Calculated properties

AB-type thermal ALD of Ru on Ru(0001) (A = Ru(C6H6)(chd), B = H2O), doses: 10 Pa for 2 s then 100 Pa for 10 s, with 5 s purges, chd: 1,3-cyclohexadiene / a mean-field microkinetic model on optB88-vdW//rev-vdW-DF2 (worse than guessing on published processes) (remark: this model missed its lab check; the model has no sink for the precursor's carbon, so any that stays limits growth; near this end, growth that counts as self-limited may still rise with the dose) / low-temperature edge of the ALD window for temperatures scanned from 50 to 400 °C: 350 °C
aqueous ligand substitution [TiF5(H2O)]²⁻ + F⁻ → [TiF6]³⁻ + H2O / ωB97M-V/SMD//B3LYP-D4 with no outer waters (remark: this method missed its lab check; the method's mean absolute error on like measurements is 8.1 log units) / common logarithm of the equilibrium binding constant at 25 °C: 6.4 / standard molar Gibbs energy of reaction at 25 °C: -36.6 kJ/mol